formula	space group	functional	mean interband ε2 from 800 to 2500 nm
Sr2AlSi3	Imm2	r2SCAN	21
N2Zr5	C2/c	r2SCAN	38
GeLa5S5	C2/m	r2SCAN+rVV10	3.2
Au2CuPt	R3m	r2SCAN	34